compound, symmetry, functional, net spin moment [μ_B/atom]
Cd2OS, I-42d, r²SCAN+rVV10, 0.00